Computed values

According to ωB97M-V/C-PCM//B3LYP-D4, the wet-etch step in which aqueous HF₂⁻ breaks the Si-Ge bond of the SiGe cluster model Si(OH)₃-GeH₃ (associative attack at 1 molar etchant, with 3 more water molecules included explicitly) (remark: this method missed its lab check; ωB97M-V's barriers for Ge and SiGe are far above those from measured etch rates) has an effective activation Gibbs energy at 25 °C (maximum rise above the lowest preceding minimum, reactants included) of 43.0 kJ/mol and a log10 of the Eyring rate constant per bond (s⁻¹) at 25 °C and 1 M etchant of 5.3.
According to harmonic transition-state theory on r²SCAN+rVV10//rev-vdW-DF2, Al(Me-amd)I* → Al(Me-amd)* + I* on the Al/Ir-terminated IrAl(110) surface (Me-amd: N,N'-dimethylacetamidinate) (remark: the same calculation in rev-vdW-DF2 missed its lab check on barriers) has a log10 of the forward rate coefficient in s⁻¹ at 200 °C of 11.4, a log10 of the forward rate coefficient in s⁻¹ at 300 °C of 11.6, a log10 of the forward rate coefficient in s⁻¹ at 400 °C of 11.7 and a log10(k_rev/s⁻¹) at 300 °C, per site at unit coverages of 7.9.
At the r²SCAN+rVV10 with HSE06 band edges level, a germanium substitutional on gallium in zinc blende GaSb (remark: an unsure finite-size correction; spin-orbit coupling matters here, and is left out; this method missed its lab check) shows a trap level Et − Ev (0/+) of 0.86 eV and a trap depth Ec − Et (0/+) of 0.02 eV.
At the PBEsol ΔSCF on r²SCAN+rVV10 geometries level, a Ga atom (bonded to 3 C, and to N of the surface) of intact adsorbed GaMe3 on clean (100)-oriented TiN surface (surface coverage 0.86 nm⁻²) (remark: its lab check passed, but had no case like this; its calibration, in a metal, may not carry over; the hole is probably overscreened in this small cell) shows a binding energy of the Ga 2p3/2 photoemission line (zero at the Fermi level, calibrated using one measured line) of 1117.22 eV.
At the scalar-relativistic r²SCAN level, the isolated neutral Ni–Pb diatomic system (projectile: Pb, target: Ni at rest, energy: lab frame, scattering: classical, potential: repulsive part, state: lowest found) (remark: not checked against measurements) shows a stopping cross section due to elastic nuclear collisions at 453 eV of 731 eV Å², a stopping cross section due to elastic nuclear collisions at 1359 eV of 1420 eV Å², a stopping cross section due to elastic nuclear collisions at 4530 eV of 2650 eV Å² and a stopping cross section due to elastic nuclear collisions at 13591 eV of 4410 eV Å².
At the ωB97M-V//ωB97X-D3(BJ) level, the gas-phase dissociation NbF5(CO)⁻ → NbF4(CO) + F⁻ (remark: not checked against measurements) shows a ΔE of dissociation at 0 K of 3.94 eV.
According to HSE06 on r²SCAN geometries, an O atom (bonded to 1 In and 2 Ga; 2.81 Å from the defect) at an O vacancy (charge +2; the missing O was bonded to 2 In and 1 Ga; nearest metals In at 2.4 Å, Ga at 2.6 Å, Ga at 2.8 Å, In at 3.0 Å and Ga at 3.2 Å) in amorphous In-Ga-Zn oxide (In:Ga:Zn = 1:2:1) (remark: such values missed their lab check; a learned potential made the glass) has an electric quadrupole coupling constant C_Q of the O-17 nucleus of 5.07 MHz.
At the r²SCAN level, a Ga atom (bonded to 4 O; to 5 O without the defect; 3.85 Å from the defect) at interstitial H (charge -1; as H on metal; nearest metals Ga at 1.6 Å, Ga at 1.7 Å, Ga at 2.5 Å, Ga at 2.6 Å and Ga at 3.2 Å) in amorphous Ga2O3 (remark: not checked against measurements; a learned potential made the glass; usually not the lowest form at this charge; without the cell's charged background, about 0.2 eV higher per unit of positive charge; with the core hole its sign may differ) shows a Ga 1s BE shift (initial state only) vs. mean Ga BE of the defect-free film of 0.12 eV and a Ga 1s binding energy shift in the initial-state approximation, relative to the same atom without the defect of -0.12 eV.
At the HISS level, a regular O atom near the interface of amorphous SiO2 on amorphous InGaZnO4 (4.3 Å into the amorphous InGaZnO4 from interface 2, total charge +1, reaction: O-H → H on another O, sought towards the channel's middle) (remark: one path at one site in one model; not checked against measurements) shows an activation barrier in the forward direction of 0.42 eV.
At the RPBE//r²SCAN+rVV10 level, the reaction Si3H8(g) + H* → SiH3* + Si2H6(g) (exchange with a surface group; the molecule's Si atom gives one of its own H atoms to the leaving group, and takes the surface's) at a surface Si atom on H-covered Si(001)-2×1 (2.36 nm² cell) (remark: not checked against measurements) shows an activation energy from the adsorbed state of 1.57 eV, a ΔE‡ measured from the infinitely separated reactants of 2.01 eV, a reverse activation barrier measured from the adsorbed final state of 1.83 eV and a ΔE‡_overall, largest rise from any state to a subsequent one, desorption step included of 2.01 eV.
According to r²SCAN on HSE06 geometries, a germanium substitutional on nitrogen in wurtzite GaN (charge +1, spin 1, about C3v symmetry, nucleus: N with 4 Ga at 1.92 to 1.97 Å, 3.24 Å from the atom with the most spin, mean of 6 alike) (remark: in a test radical the isotropic part was over 25% off the all-electron value) has a ¹⁴N isotropic hyperfine coupling constant of 7.35 MHz and a dipolar hyperfine coupling T of ¹⁴N (A∥ = A_iso + 2T) of 2.35 MHz.
According to r²SCAN, InP (space group F4̄3m) (stretched equally in all directions within (110), thickness unconstrained) has a ΔV/V0 at 12% biaxial strain of 19.5 %, a ΔV/V0 at 14% biaxial strain of 23.4 %, a ΔV/V0 at 16% biaxial strain of 27.5 %, a ΔV/V0 at 18% biaxial strain of 31.7 % and a ΔV/V0 at 20% biaxial strain of 36.2 %.
At the harmonic transition-state theory on rev-vdW-DF2 level, the reaction Si2H6* → 2 SiH3* on Rh(111) precovered with 6.0 Cl per nm² (1.01 nm² cell) (remark: this method missed its lab check on clean surfaces' barriers; it may split as it lands; the path may rise further; only an estimate, as no saddle converged; further bonds break past the saddle) shows a log10 of the forward rate coefficient in s⁻¹ at 200 °C of 11.9, a log10 of the forward rate coefficient in s⁻¹ at 300 °C of 11.9 and a log10 of the forward rate coefficient in s⁻¹ at 400 °C of 11.9.
According to RPBE, a single Mo adatom on Fe(100) (remark: the same calculation in r2SCAN+rVV10 missed its lab check on barriers) has an adatom migration barrier for hopping in the most favorable direction of 0.240 eV and an exchange diffusion barrier with a surface atom of 0.517 eV.
According to r²SCAN+rVV10, a full inhibitor layer of ethanol (bound by EtOH → C2H5O* + ½ H2) on Co (0001), bare (A = 1.47 nm², θ = 5.4 molecules nm⁻²) has an electronic work function (eWF) of 2.89 eV.
According to r²SCAN ΔSCF, the oxygen–zirconium complex (Oᵢ–Zr_Si) in low quartz (SiO₂) (charge -2, atom: O with 1 Si at 1.71 Å and 1 Zr at 1.96 Å, part of the defect) (remark: such values missed their lab check) has an O 1s core-level binding energy shift from the defect-free crystal of -4.74 eV, an initial-state contribution to the O 1s core-level shift relative to the perfect crystal of -3.81 eV and a final-state contribution to the O 1s core-level shift relative to the perfect crystal of -0.93 eV.
According to ωB97M-V//ωB97X-D3(BJ), the gas-phase dissociative ionization e⁻ + IrCp(thf) → Ir(thf) + Cp⁺ + 2 e⁻ (thf: tetrahydrofuran) (remark: not checked against measurements; includes a large, rough spin-orbit shift; a ground state's spin is unsure) has a reaction threshold energy from thermochemistry at 0 K of 11.86 eV.
At the DLPNO-CCSD(T)/CBS//B3LYP-D4 plus ωB97M-V/SMD solvation level, the aqueous reaction H3PO4 + Ge(OH)3(OGeH3) → P(O)(OH)2(OGe(OH)3) + GeH3(OH) (undissociated molecules at 1 mol/L in pure water, no explicit solvent) (remark: checked against only a few measurements) shows a ΔG_rxn at 25 °C of 6.6 kJ/mol.
According to r²SCAN, an O atom (neighbours Zn at 1.92 Å (which has 4 O), In at 2.12 Å (5 O), In at 2.14 Å (6 O), In at 2.56 Å (6 O)) in amorphous indium gallium zinc oxide with an atomic ratio of In:Ga:Zn = 2:1:1 (melt-quench model no. 2, without defects) (remark: not checked against measurements; a learned potential made the glass) has an O 1s BE shift (initial state only) vs. mean O BE of the defect-free film of -0.06 eV.
According to r²SCAN-D4//ωB97X-D3(BJ), the unimolecular gas-phase decomposition of BH₂(NH₃) to BH₂ + NH₃ (remark: not checked against measurements) has a dissociation energy at 0 K of 1.41 eV.
According to ωB97M-V without VV10//ωB97X-D3(BJ), gaseous Mg(OH)(OEt) (name: ethoxo(hydroxo)magnesium) (remark: not checked against measurements) has a mean static electronic polarisability of 8.16 Å3.
According to r²SCAN molecular dynamics, one impact of a neutral 14.3 eV Xe atom on clean (111)-oriented platinum surface (incidence angle 45° from the surface normal, impact parameters 1.40 and 1.12 Å to two top-layer Pt atoms, slab at 0 K) (remark: not checked against measurements; one trajectory, not a mean) has a N_broken (slab bonds, final) of 0.00.
According to r²SCAN + transition-state theory with r²SCAN vibrations, the Si adatom on Si-terminated fluorite NiSi2(111) (unreconstructed surface, lowest-energy termination) (remark: this method missed its lab check on pure metals' adatoms; this ideal face wouldn't be stable in equilibrium) has a base-10 logarithm of the defect diffusion coefficient (cm²/s) at 300 °C of -12.2.
According to r²SCAN molecular dynamics, one impact of a neutral 50 eV Ar atom on clean (1̄11) surface of monoclinic HfO₂ (incident along the normal, aimed at a point 0.1 Å from the middle of the widest gap between the top atoms, on a line that passes 0.30 Å from O 2.0 Å below the top and 1.78 Å from Hf 1.5 Å below the top, slab at 0 K, depths below the host's highest atom, negative above it) (remark: one trajectory, not a mean) has a potential energy gain after 24.8 fs of 22.00 eV, a potential energy gain after 29.8 fs of 31.47 eV, a potential energy gain after 72.3 fs of 26.16 eV, a potential energy gain after 146.2 fs of 30.37 eV, a potential energy gain after 188.6 fs of 26.63 eV and a potential energy gain after 272.8 fs of 24.15 eV.